Calculated properties

tetragonal strontium titanium trioxide, substitutional Ir on the Ti site, charge -1, atom: Sr with 12 O at 2.67 to 2.86 Å and 1 Ir at 3.38 Å, 3.4 Å from the defect by PBEsol ΔSCF on r2SCAN geometries (remark: such values missed their lab check, which had only other elements) → core-level Sr 3d binding-energy shift (relative to the perfect crystal) 0.15 eV
A-lanthanum sesquioxide, F-Sr pair (F<sub>O</sub>–Sr<sub>La</sub>), charge 0, on the O site with 6 La at 2.73 Å, atom: Sr with 6 O at 2.40 to 2.85 Å and 1 F at 2.80 Å, part of the defect by HSE06 ΔSCF on r2SCAN geometries (remark: such values missed their lab check, which had only other elements) → core-level Sr 3d binding-energy shift (relative to Sr on La's site at charge -1) 0.24 eV